DFT results

We ran r2SCAN+rVV10 on Sr2PdAl (No. 160) and found that its bulk modulus is 24 GPa.
When Sr2NiF6 (P42/mnm) is calculated with r2SCAN+U, the paramagnetic Curie–Weiss temperature is -0.28 K.